{"formula": "WTaPd₄ intermetallic", "sg": "P4/mmm", "xc": "PET-OMAD-S (machine-learned potential)", "bulk modulus B [GPa]": 219}
{"formula": "MgNbNi₂ intermetallic", "sg": "P4/mmm", "xc": "DFT-HSE06", "bulk modulus B [GPa]": 135}
{"formula": "barium lithium silver arsenide (Ba₄Li₃AgAs₄)", "sg": "Imm2", "xc": "PET-OMat-S+D3(BJ) (machine-learned potential)", "bulk modulus B [GPa]": 42}
{"formula": "Ta₂Ru₂RhCo₃ intermetallic", "sg": "C2/m", "xc": "DFT-HSE06", "bulk modulus B [GPa]": 287}
{"formula": "ZrAg₅ intermetallic", "sg": "Cmmm", "xc": "DFT-HSE06", "bulk modulus B [GPa]": 94}
{"formula": "WIr₅ intermetallic", "sg": "Cmmm", "xc": "PET-OMAD-S (machine-learned potential)", "bulk modulus B [GPa]": 343}
{"formula": "NbRh₂ intermetallic", "sg": "Cmcm", "xc": "DFT-PBEsol", "bulk modulus B [GPa]": 258}
{"formula": "CrAg3S4", "sg": "P-43m", "xc": "PET-OMat-S (machine-learned potential)", "bulk modulus B [GPa]": 22}
{"formula": "Zn₃CdS₂Se₂", "sg": "Cm", "xc": "DFT-PBEsol", "bulk modulus B [GPa]": 66}
{"formula": "MgHgTe2", "sg": "C2/m", "xc": "DFT-PBEsol", "bulk modulus B [GPa]": 22}
{"formula": "Mg₃Sc₆HfTi₂ intermetallic", "sg": "Cmmm", "xc": "DFT-PBEsol", "remark": "doubtful: it relaxed to a cell whose proportions differ from the given one's by over 8%", "bulk modulus B [GPa]": 61}
{"formula": "TiN", "sg": "F-43m", "measured": "TiN (Fm-3m): bulk modulus 277 GPa", "xc": "DFT-PBEsol", "bulk modulus B [GPa]": 216}
{"formula": "ordered AuIn₀.₅Al₁.₅", "sg": "P4̄m2", "xc": "DFT-HSE06", "bulk modulus B [GPa]": 104}
{"formula": "KTaO₃ (potassium tantalum oxide)", "sg": "Cmmm", "measured": "KTaO3 (Pm-3m): bulk modulus 230 GPa", "xc": "DFT-PBEsol", "bulk modulus B [GPa]": 142}
{"formula": "Nb2Mo2CN3", "sg": "P2/m", "xc": "DFT-PBEsol", "bulk modulus B [GPa]": 356}
{"formula": "Hf₃NbAl₂ intermetallic", "sg": "P3̄m1", "xc": "DFT-PBEsol", "bulk modulus B [GPa]": 129}
{"formula": "Nb₃Ru intermetallic", "sg": "Pm3̄n", "xc": "DFT-PBEsol", "bulk modulus B [GPa]": 226}
{"formula": "MgSiO₃ (magnesium metasilicate)", "sg": "R32", "measured": "MgSiO3 (perovskite (GdFeO3 type), Pnma): bulk modulus 246.4 GPa (Hill average)", "xc": "rigid-ion Morse (force field)", "bulk modulus B [GPa]": 215}
{"formula": "FeAu₇ intermetallic", "sg": "Fm3̄m", "xc": "EAM (force field)", "remark": "not the ground state", "bulk modulus B [GPa]": 178}
{"formula": "CaBeF₄ (calcium fluoroberyllate)", "sg": "I4₁/a", "xc": "DFT-PBEsol", "bulk modulus B [GPa]": 90}
{"formula": "LiAg2Ge", "sg": "Fm-3m", "xc": "DFT-PBEsol", "bulk modulus B [GPa]": 80}
{"formula": "CaPdIn₅ intermetallic", "sg": "P4/mmm", "xc": "PET-OMat-S (machine-learned potential)", "bulk modulus B [GPa]": 47}
{"formula": "CdYSn₂ intermetallic", "sg": "P4/mmm", "xc": "PET-MAD-S 1.6 (machine-learned potential)", "bulk modulus B [GPa]": 57}
{"formula": "MgTaRu₂ intermetallic", "sg": "P4/mmm", "xc": "MACE-MPA-0 (machine-learned potential)", "bulk modulus B [GPa]": 177}